DFT results

## Ru3Ni (Pmm2)
r2SCAN meta-GGA results
λep: 0.473
conduction-electron mean free path at 300 K: 4.750 nm

## NiRhSr (Imma), constrained to the CaRhNi lattice
r2SCAN meta-GGA results
λep: 0.226
conduction-electron mean free path at 300 K: 8.761 nm

## Ti2Ru3Al (Cmmm)
DFT (PBEsol) results
λep: 0.286
conduction-electron mean free path at 300 K: 11.81 nm

## ordered Mo0.5W1.5Ta (Cmm2)
r2SCAN meta-GGA results
λep: 0.271
conduction-electron mean free path at 300 K: 14.37 nm